formula; case; theory; remark; net Ru atom uptake per ALD cycle at 400 °C [atoms/nm²]
thermal ALD of Ru on Ru(0001) using Ru(CH2CHCH2)2(COD) followed by O2; doses: 10 Pa for 2 s then 100 Pa for 10 s, with 5 s purges, cod: 1,5-cyclooctadiene; a mean-field microkinetic model on rev-vdW-DF2 (worse than guessing on published processes); "this model missed its lab check; the model has no sink for the precursor's carbon, so any that stays limits growth; self-limited growth"; 1.4